Computed values

At the PBEsol (partly with r2SCAN force constants) + T-matrix level, substitutional silicon on the hafnium site in monoclinic HfO<sub>2</sub> (uncharged defect, silicon relaxed away from the ideal site) (remark: not checked against measurements; the host's anharmonic force constants fit less well than usual; rough, as an atom is too loosely held to be harmonic) shows a lowest resonant phonon-scattering frequency (sharp or broad, from the scattering phase shifts) of 0.82 THz.
At the HSE06 level, substitutional cobalt on the zirconium site in baddeleyite (ZrO<sub>2</sub>) (charge +1, spin 2, about C1 symmetry, nucleus: O with 1 Co at 1.73 Å and 2 Zr at 2.25 to 2.26 Å, 1.73 Å from the atom with the most spin) (remark: a lower, rearranged state exists; the ground state is unsure) shows a principal ¹⁷O hyperfine value (smallest in size) of 0.20 MHz, a principal ¹⁷O hyperfine value (middle in size) of -7.86 MHz, a principal ¹⁷O hyperfine value (largest in size) of -28.2 MHz and a core-polarization part of the isotropic ¹⁷O hyperfine coupling of 11.8 MHz.
At the r2SCAN on HSE06 geometries level, Mg on Si's site next to Si on N's site in beta-Si3N4 (space group P63/m) (charge -2, spin 1/2, on the N site with 3 Si at a mean 1.74 Å, about Cs symmetry, nucleus: Si with 4 N at 1.75 to 1.76 Å, 2.83 Å from the atom with the most spin) shows a net spin on the atom (in its Voronoi cell) of 0.028 electrons.
At the HSE06 (partly with r2SCAN force constants) + T-matrix level, substitutional fluorine on the oxygen site in rutile SnO<sub>2</sub> (space group P4<sub>2</sub>/mnm) (net charge +1 e) (remark: not checked against measurements; the defect's scattering is probably a little low; a charged defect's resonance can depend on the cell's size) shows a lowest resonant phonon-scattering frequency (sharp or broad, from the scattering phase shifts) of 6.7 THz.
According to RPBE//rev-vdW-DF2, the reaction Co(CO)4(g) + SiHCl3(g) + H2(g) → CoSi(s) + 4 CO(g) + 3 HCl(g) (remark: this method missed its lab check, putting depositions too far uphill) has an electronic reaction energy of 3.23 eV, a reaction free energy with each gas at 1 bar (200 °C) of 0.51 eV, a reaction free energy with each gas at 1 bar (300 °C) of -0.01 eV and a reaction free energy with each gas at 1 bar (400 °C) of -0.53 eV.
At the r2SCAN ΔSCF on r2SCAN+rVV10 geometries level, a surface Al atom (bonded to F and 4 O, and to F of the adsorbate; 1.9 Å below the adsorbate-free surface's top heavy atom) beside intact adsorbed hexafluorobutadiene on a-Al<sub>2</sub>O<sub>3</sub> (7.2 F/nm²) (0.90 nm⁻² coverage) (remark: its lab check passed, but had no case like this; one small patch, and a learned potential made the glass; the surface is metastable, as it has a lower form; its calibration, in a metal, may not carry over) shows a core-level Al 2p3/2 binding energy (from the vacuum level of the adsorbate-free surface, calibrated to one measured line) of 82.06 eV.
According to r2SCAN+rVV10, the reaction HCl(g) → HCl(surface, split or whole) on α-quartz SiO2(10-10) with 7.6 vicinal silanols per nm², after adsorbing 1.5 HCl per nm² (1.31 nm² cell) (remark: not checked against measurements) has a mean reaction energy (from zero up to this coverage) of -0.43 eV and a mean reaction energy (from 0.8 per nm² up to this coverage) of -0.46 eV.
According to a mean-field microkinetic model on rev-vdW-DF2 (worse than guessing on published processes), thermal ALD of TiSi2 on Si-terminated C49-TiSi2(021) (axes a < c < b) from Ti(CH3CH(CH3)O)4, then Si2Cl6, then H2 (doses: 10 Pa for 2 s then 100 Pa for 10 s then 100 Pa for 10 s, with 5 s purges) (remark: this model missed its lab check; growth from the precursor alone may be false; the model has no sink for the precursor's carbon, so any that stays limits growth; no growth of TiSi2, with solid TiC favoured; that may be false, as this functional puts deposition too far uphill; the precursor alone deposits more if its residues can form a compound) has a net Si growth per cycle (400 °C) of 0.027 atoms/nm² and a net Ti growth per cycle (400 °C) of 0.028 atoms/nm².
According to PBEsol on HSE06 geometries, interstitial H (charge -1; 1.7 Å into the 4H-SiC from the interface; nearest its centre are H at 0.0 Å, C at 1.1 Å and Si at 2.0 Å) in a stack of SiO<sub>2</sub> on a 4H-SiC(1-100) substrate (remark: atoms' shifts narrowly missed their lab check; one small model of the interface) has an initial-state C 1s binding-energy shift caused by the defect (one atom 1.1 Å from the defect's centre) of -2.29 eV, an initial-state Si 2p binding-energy shift caused by the defect (one atom 2.0 Å from the defect's centre) of -0.62 eV, an initial-state C 1s binding-energy shift caused by the defect (one atom 2.1 Å from the defect's centre) of -0.62 eV, an initial-state Si 2p binding-energy shift caused by the defect (one atom 2.1 Å from the defect's centre) of -0.53 eV, an initial-state Si 2p binding-energy shift caused by the defect (one atom 2.2 Å from the defect's centre, the lower in value of 2 sorts there) of -0.60 eV and an initial-state Si 2p binding-energy shift caused by the defect (one atom 2.2 Å from the defect's centre, the higher in value of 2 sorts there) of -0.34 eV.
According to harmonic transition-state theory on r2SCAN+rVV10//rev-vdW-DF2, the reaction Ru(cymene)(chd)* → Ru(cymene)* + chd* on Ru(0001) precovered with 7.5 O per nm² (1.59 nm² cell, chd: 1,3-cyclohexadiene, cymene: p-cymene) (remark: the same calculation in rev-vdW-DF2 missed its lab check on clean surfaces' barriers; includes a transfer of charge that depends on the cell, and is probably overstated; the path may rise further; only an estimate, as no saddle converged; may be too fast, as any rise to the separated fragments isn't counted) has a log10 of the forward rate constant in s⁻¹ (200 °C) of 2.7, a log10 of the forward rate constant in s⁻¹ (300 °C) of 4.4 and a log10 of the forward rate constant in s⁻¹ (400 °C) of 5.6.
At the HSE06 ΔSCF on r2SCAN+rVV10 geometries level, a C atom (in C2H6GaO; bonded to 3 H and C) of the adsorbed product of the step O-GaEt2* + H2O → O-GaEt(OH)* + C2H6 (earlier: GaEt3 binds at O-H and loses Et as C2H6) on hydroxylated (111) surface of bixbyite-type In<sub>2</sub>O<sub>3</sub> with a bridging OH coverage of 3.4 nm⁻² (0.56 nm⁻² coverage) (remark: its lab check passed, but had no case like this; the product may have lower forms) shows a core-level C 1s binding energy (from the vacuum level of the adsorbate-free surface, calibrated to one measured line) of 289.02 eV.
According to PBEsol on r2SCAN+rVV10 geometries, a shorted capacitor of tetragonal (P4mm) PbZr0.5Ti0.5O3 (001) between Ru(0001) electrodes (11 cation planes thick, ending in (Zr,Ti)O2, ordered alloy, hcp Ru strained to fit the film, abrupt single-domain model) (remark: not checked against measurements) has an out-of-plane electric field in the film (negative if it opposes the polarization) of -1.1 MV/cm.
According to HSE06 on r2SCAN geometries, a Ga atom (neighbours O at 1.81, 1.84, 1.89 and 1.96 Å; nearest metal Zn at 2.78 Å; 2.93 Å from the defect) at interstitial H (charge +1; as a hydroxyl; nearest metals Ga at 2.4 Å, Zn at 2.5 Å, Zn at 2.6 Å, Zn at 2.8 Å and Ga at 2.9 Å) in amorphous gallium zinc oxide with an atomic Ga:Zn ratio of 1:2 (remark: such values missed their lab check; a learned potential made the glass; includes a lasting rearrangement of the glass) has a quadrupole coupling C_Q of ⁷¹Ga of 37.8 MHz and a field-gradient asymmetry η of 0.21.
At the r2SCAN on r2SCAN+rVV10 geometries level, a surface O atom (bonded to H and 2 Ti; 1.1 Å below the adsorbate-free surface's top heavy atom) beside the adsorbed product of the step O-H* + TiCl4 → O-TiCl3* + HCl on hydroxylated anatase TiO<sub>2</sub>(001) at a terminal OH coverage of 4.7 nm⁻² (0.78 nm⁻² coverage) (remark: the real surface's full reconstruction is left out; the product may have lower forms) shows a Bader charge of O (ground state) of -1.29 e and a Bader charge of O (with the core hole, counting its charge) of -0.83 e.
At the r2SCAN level, a Si dangling bond (backed by two O and one Si) with added Br near the interface of SiO2 on Si(110) (1.4 Å into the amorphous SiO2 from interface 1) (remark: one site in one model; the site was built around H, so may be tight; a lower structure may be missing; not checked against measurements) shows a passivation reaction energy (negative if exothermic) exchanging atoms with Br2 molecules (Fermi level at mid-gap of Si) of -2.19 eV and a passivation reaction energy (negative if exothermic) from HBr, releasing 1/2 H2 (Fermi level at mid-gap of Si) of -1.66 eV.
According to HSE06, Pb on Hf's site in HfSiO4 (space group I41/amd) (remark: a further charge may be stable) has a highest stable charge of 0.00 e and a lowest stable charge of -2 e.